DFT results

PET-OMat-S (machine-learned potential) predicts that Pd$_{3}$NiCo$_{4}$ (R$\bar{3}$m, No. 166) has an E$_{form}$ of 0.1 eV per atom. hybrid DFT (HSE06) predicts that MgIn2Se2Te2 (C2) (-2.4% biaxial strain in the (001) plane) has a maximum distance from Se to its first-shell neighbors of 2.610 angstrom and a strain perpendicular to the (001) plane of 1.768 %. DFT (LDA) gives NiRhSi$_{3}$Ge (P2$_{1}$/m, No. 11) (remark: doubtful: the average over energy may be far from the value at the Fermi level itself, and can even change the other way) a mean density of states in a window of roughly ±0.4 eV centred on E$_{F}$ of 0.272 states/eV per atom. DFT (r2SCAN) predicts that scheelite-type lutetium orthovanadate (I4$_{1}$/a, No. 88) (-1.2% isotropic strain within the (110) plane) (remark: doubtful) has a hole effective mass (harmonic mean over directions) of 1.970 mₑ. SevenNet-l3i5 (machine-learned potential) predicts that Cu2HgSiSeS2Te (Cm) (+1% uniaxial strain along [001]) has a volume of 23 Å^3/atom. PET-OMat-S (machine-learned potential) gives Ta12NiRh3 (Fm-3) (remark: without LO-TO splitting) a highest-frequency Γ mode without LO–TO splitting of 248 1/cm. MACE-MPA-0 (machine-learned potential) gives MnAl6Ga2 (P-62m) a volume of 15 Å^3/atom. HISS gives Al$_{4}$CuScGe$_{2}$ (R$\bar{3}$m, No. 166) ([0001]–[11$\bar{2}$0] shear strain: +1.2%) a mean density of states in a window of roughly ±0.2 eV centred on E$_{F}$ of 0.140 states/eV per atom, a strain energy of 0.525 meV per atom and a τ of 0.785 GPa. HSE06+D3(BJ) gives AsOF (P2$_{1}$, No. 4) a theoretical lowest direct bandgap of 5.648 eV. PBEsol+D3(BJ) predicts that CuBaPTe$_{4}$ (I$\bar{4}$, No. 82) (remark: doubtful: it relaxed to a cell whose proportions differ from the given one's by over 8%) has an E$_{form}$ of -0.3 eV per atom. DFT (r2SCAN) predicts that Pb$_{3}$PdBa (I4mm, No. 107) has a bulk elastic modulus of 51 GPa. v2-sregTM gives Ag$_{2}$BaGe$_{3}$ (P6/mmm, No. 191) (in the unit cell of BaAg$_{2}$Sn$_{3}$) a theoretical bandgap energy of 0.0 eV. DFT (r2SCAN) gives CuCo$_{4}$Zr (F$\bar{4}$3m, No. 216) (tetrahedral spin order) (remark: doubtful) a relative energy vs. the run started with all spins parallel of 236.7 meV per Co atom. PET-OMAD-S (machine-learned potential) gives NbYSrBaO$_{6}$ (I$\bar{4}$, No. 82) a volume of 14 Å^3/atom. DFT (PBEsol) predicts that BaSrAgBi (F-43m) (remark: without LO-TO splitting) has a highest-frequency Γ mode without LO–TO splitting of 99 1/cm. DFT (r2SCAN) gives Pd2CoIn (P4/mmm) an elastic modulus C$_{12}$ of 117.0 GPa, an elastic modulus C$_{13}$ of 125.7 GPa, an elastic modulus C$_{33}$ of 203.2 GPa, an elastic modulus C$_{44}$ of 78.49 GPa, a maximum site-projected spin moment of 1.998 Bohr magnetons and a Poisson's ratio (Hill) of 0.327. DFT (PBEsol) predicts that Pt$_{5}$FeV$_{2}$ (Cmmm, No. 65) (remark: doubtful) has a net spin moment of 0.2 μB/atom. SevenNet-0 (machine-learned potential) gives TiGaF6 (R-3) a polycrystalline shear modulus in the Voigt-Reuss-Hill approximation of 26.72 GPa, a Young's modulus (Voigt–Reuss–Hill average) of 53.52 GPa, an elastic modulus C$_{11}$ of 50.05 GPa, an elastic modulus C$_{12}$ of -21.94 GPa, an elastic modulus C$_{13}$ of 16.13 GPa and an elastic modulus C$_{33}$ of 75.60 GPa. MACE-MPA-0 (machine-learned potential) predicts that HgPbTe$_{2}$ (C2/m, No. 12) has a lowest zone-centre optic mode frequency (negative when imaginary) of -34.35 1/cm. MACE-MPA-0 (machine-learned potential) gives Ni$_{2}$CuCo$_{3}$ (P3m1, No. 156) a bulk elastic modulus of 197 GPa. hybrid DFT (HSE06) predicts that SrNbPS2 (P4/mmm) has a theoretical bandgap energy of 0.0 eV. DFT (LDA) gives H$_{2}$InCl$_{5}$ (P1, No. 1) (in the unit cell of H$_{2}$GaCl$_{5}$) a conduction-band effective mass of 0.82 mₑ. r²SCANh predicts that VCrRbCl$_{6}$ (P$\bar{3}$1c, No. 163) (+1.5% (0001) biaxial strain, out-of-plane dimension fixed) has a maximum site-projected spin moment of 3.051 Bohr magnetons. HSE06+D3(BJ) predicts that VSeS (Pm, No. 6) has a maximum site-projected spin moment of 1.287 Bohr magnetons.